NiBa2O4 (I4/mmm, No. 139), Ba_i×, 35-site supercell, all Δμ = 0 relative to the elemental phases by DFT-PBEsol => defect formation energy 0.52 eV
NiCo3Fe4 (R-3m, No. 166), Fe_Co× (site 2 of 2), 32-site supercell, all Δμ = 0 relative to the elemental phases by MACE-MPA-0 (machine-learned potential) => defect formation energy 0.08 eV
Pt3SnSSe7 (P3m1, No. 156), v_Se× (site 5 of 7), 48-site supercell, all Δμ = 0 relative to the elemental phases by MACE-MPA-0 (machine-learned potential) (remark: doubtful: it includes the strain energy of another functional's geometry) => defect formation energy 1.60 eV
Ga2Al2AsSb3 (P3m1), neutral Sb vacancy (next to 1 Al and 3 Ga), 32-atom cell, from the pure elements by optPBE-vdW (remark: doubtful: it includes the strain energy of another functional's geometry) => defect formation energy 2.31 eV
Cd4Hg2Se5Te (P3m1), neutral H interstitial, 48-atom cell, from the pure elements by DFT (LDA) (remark: doubtful: it includes the strain energy of another functional's geometry) => defect formation energy 0.81 eV
SnAg4Se5 (I4/m, No. 87), v_Ag×, 40-site supercell, all Δμ = 0 relative to the elemental phases by DFT (LDA) (remark: doubtful: it includes the strain energy of another functional's geometry) => defect formation energy 0.48 eV
MgLa2Zn3Al4 (P-4m2), neutral Zn vacancy (4-fold site), 30-atom cell, from the pure elements by DFT-r2SCAN => defect formation energy 2.32 eV
Y5SnTe4 (I4/m), neutral H interstitial, 30-atom cell, from the pure elements by DFT-PBEsol => defect formation energy 0.20 eV
Cu3Ag4 (I4mm, No. 107), O_i×, Ag-rich environment, 35 atoms per supercell by SevenNet-l3i5 (machine-learned potential) => defect formation energy -0.34 eV
Cu2Ca3O4Br2 (I4/mmm, No. 139), v_Ca× (8-fold site), 33-site supercell, all Δμ = 0 relative to the elemental phases by r²SCAN+D3(BJ) => defect formation energy 7.28 eV
PtFeRuNb (Pmmm, No. 47), Nb_Ru×, 32-site supercell, all Δμ = 0 relative to the elemental phases by PET-OMat-S (machine-learned potential) => defect formation energy 0.59 eV
AuCuLaGe2 (I-4m2, No. 119), v_Cu×, 25-site supercell, all Δμ = 0 relative to the elemental phases by r²SCAN-L (remark: doubtful: it includes the strain energy of another functional's geometry) => defect formation energy 0.42 eV